First-principles data

Crystal; Functional; Remark; Result
bilayer with InSe on top of PbI2; HSE06 with a spin-orbit shift; -; "computed band gap of PbI2 2.450 eV; computed band gap of InSe 2.388 eV"
bilayer with PbI2 on top of arsenene; HSE06 with a spin-orbit shift; -; "computed band gap of arsenene 2.117 eV; computed band gap of PbI2 2.450 eV"
bilayer with BiTeCl on top of WTe2; HSE06 with a spin-orbit shift; unreliable, as it has next to no gap; "computed band gap of WTe2 1.139 eV; computed band gap of BiTeCl 1.337 eV"
bilayer with In2Se3-tet on top of PbI2; HSE06 with a spin-orbit shift; -; "computed band gap of PbI2 2.450 eV; computed band gap of In2Se3-tet 1.504 eV"
bilayer with Mo0.25W0.75Te2 on top of Bi2Se3; HSE06 with a spin-orbit shift; unreliable, as it has next to no gap; "computed band gap of Bi2Se3 0.792 eV; computed band gap of Mo0.25W0.75Te2 1.223 eV"
bilayer with PtS2 on top of PbI2; HSE06 with a spin-orbit shift; -; "computed band gap of PbI2 2.450 eV; computed band gap of PtS2 2.621 eV"
bilayer with WSi2N4 on top of BiTeCl; HSE06 with a spin-orbit shift; unreliable, as it has next to no gap; "computed band gap of BiTeCl 1.337 eV; computed band gap of WSi2N4 2.730 eV"
bilayer with SnS on top of BiClTe; HSE06 with a spin-orbit shift; -; "computed band gap of BiClTe 1.337 eV; computed band gap of SnS 2.126 eV"
bilayer with Bi2Te3 on top of In2Se3-oct; HSE06 with a spin-orbit shift; -; "computed band gap of In2Se3-oct 1.504 eV; computed band gap of Bi2Te3 0.439 eV"
WSe2 on PbBi2Te4; HSE06 with a spin-orbit shift; -; "computed band gap of PbBi2Te4 0.449 eV; computed band gap of WSe2 1.720 eV"
bilayer with Bi2Se3 on top of PtSe2; HSE06 with a spin-orbit shift; -; "computed band gap of PtSe2 1.741 eV; computed band gap of Bi2Se3 0.792 eV"
bilayer with PbBi2Te4 on top of SnSe2; HSE06 with a spin-orbit shift; -; "computed band gap of SnSe2 1.452 eV; computed band gap of PbBi2Te4 0.449 eV"
bilayer with InSe on top of PbBi2Te4; HSE06 with a spin-orbit shift; -; "computed band gap of PbBi2Te4 0.449 eV; computed band gap of InSe 2.388 eV"
GeBi2Te4 on MoSeTe; HSE06 with a spin-orbit shift; -; "computed band gap of MoSeTe 1.592 eV; computed band gap of GeBi2Te4 0.532 eV"
bilayer with PbI2 on top of Mo0.5W0.5Te2; HSE06 with a spin-orbit shift; -; "computed band gap of Mo0.5W0.5Te2 1.286 eV; computed band gap of PbI2 2.450 eV"
bilayer with Bi2Se3 on top of antimonene; HSE06 with a spin-orbit shift; unreliable, as it has next to no gap; "computed band gap of antimonene 1.466 eV; computed band gap of Bi2Se3 0.792 eV"